Calculated properties

Calculations on CrPd5P (P4/mmm) with PBEsol yield a cell length a of 3.872 Å and a length of lattice vector c of 6.751 Å.
With LDA, we obtain for Sn substituting for Si (site 6 of 7) in Si7C3Ge4 (P1) (1 in 14) a D(E) averaged from about 0.4 eV below to about 0.4 eV above E_F of 0.088 states/eV per atom.
With HSE06, we obtain for Sc5PtAu4(101) surface (P4/mmm, no. 123) (6.6 Å slab) (remark: doubtful: it includes the strain energy of another functional's geometry) a surface energy σ of 1.47 J m-2.
With r2SCAN, we obtain for neutral V_Ca (site 1 of 3) in SrCa3Au4 (P4/mmm, no. 123) (32-atom host supercell, chemical potentials taken from the elemental phases) a defect formation enthalpy ΔH_f of 1.96 eV.
With PBEsol, we obtain for a (100) thin film of CoZnSn (roughly 10 angstroms thick, using the ordered phase's crystallographic axes, outermost cobalt atoms replaced by manganese) a work function φ of 4.43 eV.
Calculations on Nb substituting for Ta in TaCoSi (F-43m) (1 in 8) with PET-OMat-S (machine-learned potential) yield a ΔE_sub of 0.01 eV.
With PBEsol, we obtain for Sr3Cr2O8 (C2, no. 5) a formation energy from the elements of -2.56 eV per atom.
Calculations on Cu3SnSb (P21/m, no. 11) with AM05 yield a D(E) averaged from about 0.4 eV below to about 0.4 eV above E_F of 0.364 states/eV per atom.